DFT results

compound	space group	theory	remark	result
cubic boron arsenide	F4̄3m, No. 216	r2SCAN with spin–orbit coupling	-	intrinsic carrier density at 900 K 2.6e+16 per cm³
cesium molybdenum sulfide (CsMo₃S₃)	P6₃/m, No. 176	r2SCAN with spin–orbit coupling	The undoped crystal's own electrons and holes change the coefficient by 10 μV/K or more up to 10²⁰ per cm³ at 300 K, up to 10²⁰ at 600 K and up to 10²⁰ at 900 K, and the second set's often at heavier doping and lower temperature too. Those values, of which some even have their sign reversed, hang on the gap, and on giving electrons and holes the same relaxation time. r2SCAN usually makes a gap too narrow. HSE06 gives these bands a gap of 0.02 eV	intrinsic carrier density at 300 K 3.7e+19 per cm³; intrinsic carrier density at 600 K 5.8e+19 per cm³; intrinsic carrier density at 900 K 8.3e+19 per cm³
copper zirconium selenide (Cu₂ZrSe₃)	C2/m, No. 12	r2SCAN with spin–orbit coupling	The undoped crystal's own electrons and holes change the coefficient by 10 μV/K or more up to 10¹⁸ per cm³ at 600 K and up to 10¹⁹ at 900 K, and the second set's often at heavier doping and lower temperature too. Those values, of which some even have their sign reversed, hang on the gap, and on giving electrons and holes the same relaxation time. r2SCAN usually makes a gap too narrow. HSE06 gives these bands a gap of 1.01 eV	intrinsic carrier density at 300 K 9.3e+14 per cm³; intrinsic carrier density at 600 K 5.6e+17 per cm³; intrinsic carrier density at 900 K 6.9e+18 per cm³
In2GaAs3	I-4m2	HSE06 with spin–orbit coupling	-	intrinsic carrier density at 300 K 7.4e+13 per cm³; intrinsic carrier density at 600 K 3.4e+16 per cm³; intrinsic carrier density at 900 K 3.7e+17 per cm³
Bi₂Te₂Se	P2₁/m, No. 11	r2SCAN with spin–orbit coupling	The undoped crystal's own electrons and holes change the coefficient by 10 μV/K or more up to 10¹⁹ per cm³ at 300 K, up to 10²⁰ at 600 K and up to 10²¹ at 900 K, and the second set's often at heavier doping and lower temperature too. Those values, of which some even have their sign reversed, hang on the gap, and on giving electrons and holes the same relaxation time. r2SCAN usually makes a gap too narrow. HSE06 gives these bands a gap of 0.17 eV	intrinsic carrier density at 300 K 3.6e+18 per cm³; intrinsic carrier density at 600 K 3.4e+19 per cm³; intrinsic carrier density at 900 K 1e+20 per cm³
barium platinum phosphide (BaPt₂P₃)	P2₁/c, No. 14	HSE06 with spin–orbit coupling	-	intrinsic carrier density at 300 K 2.9e+15 per cm³; intrinsic carrier density at 600 K 9.4e+17 per cm³; intrinsic carrier density at 900 K 9.7e+18 per cm³
AgVF6	C2/m	r2SCAN with spin–orbit coupling	The undoped crystal's own electrons and holes change the coefficient by 10 μV/K or more up to 10¹⁹ per cm³ at 900 K, and the second set's often at heavier doping and lower temperature too. Those values hang on the gap, and on giving electrons and holes the same relaxation time. r2SCAN usually makes a gap too narrow. HSE06 gives these bands a gap of 2.10 eV	intrinsic carrier density at 600 K 8.7e+16 per cm³; intrinsic carrier density at 900 K 5.5e+18 per cm³
selenium disulfide	C2, No. 5	r2SCAN with spin–orbit coupling	-	intrinsic carrier density at 900 K 6.8e+15 per cm³
LaZnSn intermetallic	P6₃/mmc, No. 194	HSE06 with spin–orbit coupling	-	intrinsic carrier density at 300 K 4.8e+20 per cm³; intrinsic carrier density at 600 K 5.1e+20 per cm³; intrinsic carrier density at 900 K 5.5e+20 per cm³
Ca₃SiO	Imma, No. 74	r2SCAN with spin–orbit coupling	The undoped crystal's own electrons and holes change the coefficient by 10 μV/K or more up to 10¹⁸ per cm³ at 600 K and up to 10¹⁹ at 900 K, and the second set's often at heavier doping and lower temperature too. Those values hang on the gap, and on giving electrons and holes the same relaxation time. r2SCAN usually makes a gap too narrow. HSE06 gives these bands a gap of 0.58 eV	intrinsic carrier density at 300 K 1.3e+16 per cm³; intrinsic carrier density at 600 K 9.3e+17 per cm³; intrinsic carrier density at 900 K 5.6e+18 per cm³
Hg₂GeSiP₄	I4̄, No. 82	r2SCAN with spin–orbit coupling	The undoped crystal's own electrons and holes change the coefficient by 10 μV/K or more up to 10¹⁸ per cm³ at 900 K, and the second set's often at heavier doping and lower temperature too. Those values hang on the gap, and on giving electrons and holes the same relaxation time. r2SCAN usually makes a gap too narrow. HSE06 gives these bands a gap of 1.43 eV	intrinsic carrier density at 600 K 1.1e+15 per cm³; intrinsic carrier density at 900 K 7.8e+16 per cm³
GeP₇	P2₁/c, No. 14	HSE06 with spin–orbit coupling	-	intrinsic carrier density at 600 K 1.8e+15 per cm³; intrinsic carrier density at 900 K 1.3e+17 per cm³